{"compound": "wurtzite ZnO(0001) hydroxylated with 5.6 bridging OH per nm², after adsorption of 7.4 HF per nm²", "system": "1.08 nm² surface cell", "method": "r2SCAN+rVV10", "remark": "a rebuilt layer, which a real surface needn't reach; the polar slab has an unscreened field", "number of severed backbonds in the slab cell": 15}
{"compound": "a rearranged form of bare monoclinic HfO2(001), after replacing 5.7 O per nm² by S", "system": "1.05 nm² cell", "method": "r2SCAN+rVV10", "remark": "a rebuilt layer, which a real surface needn't reach", "number of severed backbonds in the slab cell": 2}
{"compound": "Cl-covered InP(110) at a coverage of 16.3 Cl atoms/nm², starting from the clean surface", "system": "1.47 nm² surface cell", "method": "r2SCAN+rVV10", "remark": "a rebuilt layer, which a real surface needn't reach", "number of severed backbonds in the slab cell": 16}
{"compound": "initially bare MgO(100) after substitution of 0.7 O per nm², each by 2 F", "system": "1.41 nm² surface cell", "method": "r2SCAN+rVV10", "number of severed backbonds in the slab cell": 0.0}
{"compound": "low (α) cristobalite SiO₂(101) with 4.9 nm⁻² single silanols, after Cl substitution of 2.5 nm⁻² OH", "system": "1.63 nm² surface cell", "method": "r2SCAN+rVV10", "number of severed backbonds in the slab cell": 0.0}
{"compound": "initially unpassivated, dimerized silicon (100) in the buckled p(2×2) structure, after adsorbing 5.1 bromine atoms per nm²", "system": "1.18 nm² surface cell", "method": "r2SCAN+rVV10", "number of severed backbonds in the slab cell": 0.0}
{"compound": "initially bare CoSi2(111), ending in a Si-Co-Si trilayer, after adsorbing 8.2 F per nm²", "system": "1.10 nm² surface cell", "method": "r2SCAN+rVV10", "number of severed backbonds in the slab cell": 0.0}
{"compound": "initially bare AlN(101̄0) after substitution of 4.3 N per nm², each by 3 Br", "system": "0.93 nm² surface cell", "method": "r2SCAN+rVV10", "remark": "a rebuilt layer, which a real surface needn't reach", "number of severed backbonds in the slab cell": 1}
{"compound": "initially bare Cu(111), after adsorbing 9.1 H per nm²", "system": "0.66 nm² cell", "method": "r2SCAN+rVV10", "number of severed backbonds in the slab cell": 0.0}
{"compound": "Br-covered TiN(100) at a coverage of 2.8 Br atoms/nm², starting from the clean surface", "system": "0.71 nm² surface cell", "method": "r2SCAN+rVV10", "number of severed backbonds in the slab cell": 0.0}
{"compound": "clean Mo(110) surface after uptake of 7.2 F atoms/nm²", "system": "0.84 nm² surface cell", "method": "r2SCAN+rVV10", "number of severed backbonds in the slab cell": 0.0}
{"compound": "initially bare NiSi(010), in the setting Pnma, whose b is the shortest axis, after adsorbing 7.1 I per nm²", "system": "1.13 nm² cell", "method": "r2SCAN+rVV10", "remark": "a rebuilt layer, which a real surface needn't reach; the starting surface has a lower form", "number of severed backbonds in the slab cell": 9}